DFT results

With r²SCAN+rVV10, we obtain for O atom adsorbed on the clean Ir(111) surface (adsorbate loading of 0.98 per nm²) (remark: this method missed its lab check) an adsorbate binding energy E_b (more negative = stronger binding) of -4.79 eV and a ΔE_ads relative to ½ O₂(g) of -1.96 eV. Calculations on the reaction Cu(hfac)(vtms)* + O* → Cu(CF3C(O)CC(CF3)O)(vtms)* + OH* on Cu(111) (hfac: hexafluoroacetylacetonate, vtms: vinyltrimethylsilane, SiC5H12) with rev-vdW-DF2 yield a C-H separation at the saddle point for the dissociating bond of 1.81 Å, a transition-state H–O distance for the bond being formed of 1.05 Å, an imaginary frequency of the transition state (magnitude, rigid slab) of 43 cm^-1, a Bader charge on the adsorbate in the transition state (net) of -1.24 e and a zero-point energy correction to the forward activation energy of -0.13 eV. With RPBE on rescaled r²SCAN geometries (VASP), we obtain for Mg on Ru's site at the intrinsic stacking fault on (111) in Ru [Fm-3m] (relative to its site in the bulk) (remark: not checked against measurements; the reference site may not be converged) a site energy ΔE in a hexagonal (ABA) stacking environment, 1.1 Å from the central plane of the planar defect of 0.409 eV, a segregation energy in a cubic-stacked layer 3.2 Å from the fault centre of 0.071 eV and a segregation energy in a cubic-stacked layer 5.4 Å from the fault centre of -0.105 eV. With DFT-r2SCAN, we obtain for Sn-doped antipolar orthorhombic Pbca Hf₀.₅Zr₀.₅O₂ with 37.5% of the cation sites occupied by Sn (no applied stress, one SQS realization with cell contents Sn₁₂Hf₁₀Zr₁₀O₆₄) (remark: not checked against measurements) a shortest pseudocubic lattice parameter of 5.018 Å, an intermediate edge length of the pseudocubic cell of 5.076 Å and a largest pseudocubic lattice parameter of 5.225 Å. With r²SCAN-D4//ωB97X-D3(BJ), we obtain for gaseous NbMe2 (name: dimethylniobium) (remark: not checked against measurements) a vertical ionisation energy (VIE) of 6.87 eV, an adiabatic ionization potential of 6.62 eV and an EA_v of 0.34 eV. With ωB97M-V//ωB97X-D3(BJ), we obtain for gaseous MoBr(CO)3 (name: bromotricarbonylmolybdenum) a Mo 4d component of the MO hosting the attached electron after geometry relaxation of the anion of 64 %, an O 2p component of the MO hosting the attached electron after geometry relaxation of the anion of 20 %, a C 2p component of the MO hosting the attached electron after geometry relaxation of the anion of 12 % and a root-mean-square radius of the excess electron's orbital at the optimized anion geometry of 1.8 Å. Calculations on a Ga atom (with a share of the trapped electrons; neighbours O at 1.87, 1.89 and 1.96 Å; nearest metal In at 2.63 Å; 1.69 Å from the defect) at an O vacancy (charge 0; the missing O was bonded to 2 In and 1 Ga; nearest metals Ga at 1.7 Å, In at 1.9 Å, In at 2.7 Å, In at 3.5 Å and In at 3.6 Å) in glassy InGaZnO₄ with DFT-r2SCAN (remark: not checked against measurements; a learned potential made the glass; with the core hole its sign may differ) yield a Ga 1s binding energy shift in the initial-state approximation, relative to the Ga mean in the pristine film of -0.03 eV and an initial-state gallium 1s core-electron binding energy minus that of the same atom without the defect of 0.15 eV. With transition-state theory on rev-vdW-DF2//r²SCAN+rVV10, we obtain for the reaction O-H* + Ge2H6 → O-GeH2(GeH3)* + H2 on OH-terminated amorphous SiO₂ (4.1 OH nm⁻²) (1.45 nm² supercell, gas pressure 10 Pa) (remark: not checked against measurements; one patch of a glass that a learned potential made; the slab has a lower form) a common logarithm of k_des in s⁻¹ for the volatile product at 250 °C of 12.7. Calculations on MoCl5 adsorbed on Si-terminated Mo3Si(110) with rev-vdW-DF2 yield a nearest surface Si distance from adsorbate Mo of 2.77 Å, a shortest bond from adsorbate Mo to surface Mo of 2.80 Å, a nearest surface Mo distance from adsorbate Cl of 2.54 Å, a nearest surface Si distance from adsorbate Cl of 2.24 Å and a largest Mo-Cl bond length inside the adsorbate of 2.52 Å. Calculations on the fifth transition state in the aqueous cleavage of the Si-N bond of Si(NH2)2F-NHSiH3 (a cluster model of silicon nitride) by water (3 further explicit waters, in pure water, associative path; at this point: Si-N breaks) with B3LYP-D4/C-PCM (remark: the vibrations don't confirm a saddle) yield a Si(central)–N(leaving) bond length of 2.582 Å and a magnitude of the imaginary frequency ν‡ of 12 cm^-1. With r²SCAN on r²SCAN+rVV10 geometries, we obtain for N-for-O substitution at the (010)-plane 180° ferroelectric domain wall in o-phase (Pca2_1) HfO₂ (tetragonal order parameter of equal sign on both sides, polar layers in registry, charge q = -1, defect at (0.25, 0.75, 0.25) referred to the nonpolar parent cell, O site (CN 3), 53 Å² of wall per defect, wall moves by O shifting within its tetrahedral cation cage) (remark: not checked against measurements; uncorrected for its images' field, which can attract the wall) an overall energy barrier for the domain wall to pass the defect, easier direction of 0.392 eV and a maximum cumulative energy rise as the domain wall passes the defect, harder direction of 0.394 eV. Calculations on the removal of one surface atom as SiF4(g) on initially bare CoSi2(111), ending in a Si-Co-Si trilayer, after adsorbing 24.6 F per nm² (surface unit cell of 1.10 nm²) with rev-vdW-DF2//r²SCAN+rVV10 (remark: not checked against measurements; a rebuilt layer, which a real surface needn't reach; an upper bound; r2SCAN+rVV10's magnetism here may be an artefact) yield a removal energy of the most easily removed site found, with surface species providing any ligands of -0.18 eV.